Computed values

formula; symmetry; theory; volume [Å³ per atom]
HfAl2; #191; r2SCAN; 17.4
SrCuAsF; P4/nmm; PBEsol; 17.6
IrSnSe; #14; HSE06; 20.0
SrZn2Si2N; Fmmm; HSE06; 17.4